Computed values

Within PBEsol ΔSCF on r²SCAN+rVV10 geometries, a C atom (bonded to 3 H, N and Hf) of intact adsorbed Hf(NEtMe)4 on surface-hydroxylated m-HfO₂(1̄11) (2.3 OH_t and 2.3 OH_br per nm²) (coverage 0.76 per nm²) (remark: not checked against measurements) is found to have a core-level C 1s binding-energy shift relative to C bonded to 3 H and N in gaseous Hf(NEtMe)4, a mean over 4 such atoms of -0.82 eV.
Within PBEsol ΔSCF on r²SCAN+rVV10 geometries, a C atom (in C6H7; bonded to H and 2 C, and to Ru of the surface; one of 4 alike) of reacted Pt(MeCp)Me3 (split into C2H6Pt (on Ru), C6H7 (on Ru) and CH3 (on Ru)) on uncovered (0001) face of ruthenium (coverage 0.99 per nm²) (remark: not checked against measurements; other products may be lower) is found to have a core-level C 1s binding-energy shift (relative to C bonded to H, 2 C and Pt in gaseous Pt(MeCp)Me3, a mean over 4 such atoms, after adding the adsorbate-free surface's work function) of -0.93 eV.
Within HSE06 ΔSCF on r²SCAN+rVV10 geometries, a C atom (in C4H13N2Si; bonded to 3 H and N; C-N 1.50 Å; one of 2 alike) of the adsorbed product of the step O-H* + SiH(NMe2)3 → O-SiH(NMe2)2* + HNMe2 on chlorinated α-Al2O3(0001), with 5.1 terminal Cl and 5.1 bridging OH per nm² (coverage 0.73 per nm²) (remark: not checked against measurements; the product may have lower forms) is found to have an EB(C 1s) − EB(C 1s, C bonded to 3 H and N in gas-phase SiH(NMe2)3) of 1.42 eV.
A C atom (in a molecule with no bond to the surface; bonded to 3 H and C; 0.7 Å below the adsorbate-free surface's top heavy atom; one of 2 alike) of intact adsorbed (3-aminopropyl)triethoxysilane on amorphous SiO₂ with a surface OH density of 4.1 nm⁻² (coverage 0.69 per nm²) was studied in HSE06 ΔSCF on r²SCAN+rVV10 geometries (remark: not checked against measurements; one small patch, and a learned potential made the glass; the surface is metastable, as it has a lower form), where its core-level C 1s binding-energy shift (relative to C bonded to 3 H and C in gaseous APTES) equals -0.13 eV.